Computed values

formula & system & functional & remark & result \\
\hline
a regular O atom near the interface of amorphous SiO2 on amorphous InGaZnO4 & 5.6 Å into the amorphous SiO2 from interface 1, total charge +1, reaction: O-H → H on another O, sought towards the channel's middle & r2SCAN + harmonic transition-state theory & one path at one site in one model; only H's modes are counted; no tunnelling; not checked against measurements & kH/kD for the forward reaction at 125 °C 4.0; kH/kD for the forward reaction at 400 °C 2.5 \\
O vacancy near the interface of SiO2 on the (0001) and (000-1) faces of 4H-SiC & 3.1 Å into the amorphous SiO2 from interface 1, the Si face, (0001), of 4H-SiC against SiO2, total charge 0, reaction: Si-Si + H2 → Si-H + H-Si & r2SCAN + harmonic transition-state theory & one path at one site in one model; only H's modes are counted; no tunnelling; not checked against measurements & kH/kD for the forward reaction at 125 °C 2.4; kH/kD for the forward reaction at 400 °C 2.1; kr,H/kr,D at 125 °C 3.1; kr,H/kr,D at 400 °C 2.1 \\